First-principles data

Task: estimate the PBEsol result for intergranular diffusion of Se along the Σ5 (210)[001] symmetrical tilt boundary in fcc Ag (remark: the same calculation in r2SCAN missed its lab check; may depend on the cell's width).
Answer: segregation energy relative to the most stable site in bulk Ag (negative = favourable) -0.50 eV